First-principles data

crystal; space group; system; theory; remark; result
Nb3Hf3B4; Amm2; -; hybrid DFT (HSE06); -; volume 13.5 Å³/atom
Rh3IrY2Ge4; C222; Pb_Ge (next to 1 Ge and 4 Rh), 1 in 12; hybrid DFT (HSE06); -; substitution energy 2.02 eV
NiRh2YSi2; Imma; Au_Ni, 1 in 6; DFT (PBEsol); -; substitution energy 1.26 eV
Ga2TeS; -; Zn_Ga (next to 1 Ga, 1 S and 2 Te) in a sheet, 1 in 16; DFT (PBEsol); doubtful; electron affinity 5.26 eV
Ir8La4Si7Ge; I-42m; -; PET-MAD-S 1.6 (machine-learned potential); -; energy of formation -1.08 eV/atom
Sc4AgZn2In; R-3m; -; TM; -; density of states within about 0.4 eV of the Fermi level 0.837 states/eV per atom
Mo2Sn2S5Se3; Cm; -; PET-MAD-S 1.6+D3(BJ) (machine-learned potential); -; "shear modulus (Hill average) 20.22 GPa; Young's modulus (Hill average) 51.14 GPa; Poisson's ratio (Hill average) 0.265"
MoTa2Si2C5; P3m1; -; DFT (PBEsol); -; "elastic constant C33 361.2 GPa; elastic constant C44 54.30 GPa; Poisson's ratio (Hill average) 0.332"